First-principles data

1. SnPb3SSe2Te (Pmm2): GGA-PBEsol formation energy per atom -0.46 eV atom⁻¹
2. Br2 Cl4 Rb2 Ti1 (Imm2): GGA-PBEsol formation energy per atom -1.81 eV atom⁻¹
3. Lu1 O6 S1 Ti1 (P312): GGA-PBEsol formation energy per atom -2.42 eV atom⁻¹
4. Ga1 In1 Se2 (P-6m2): PBE+D3(BJ) formation energy per atom -0.50 eV atom⁻¹
5. Cd1 Cu2 (I4/mmm): r²SCAN+rVV10 formation energy per atom 0.05 eV atom⁻¹; vs experimental value: Cd1 Cu2 (MgZn2 type (C14), P63/mmc): formation enthalpy = -6.4 kJ/mol (298 K)
6. Ge2 Pt1 Te3 (Immm): r²SCAN formation energy per atom -0.05 eV atom⁻¹
7. Bi1 Ga1 Te4 (P2/m): optB88-vdW (remark: doubtful: it includes the strain energy of another functional's geometry) formation energy per atom 0.01 eV atom⁻¹
8. As3 F3 Ga2 In2 (R3): DFT-LDA formation energy per atom -0.87 eV atom⁻¹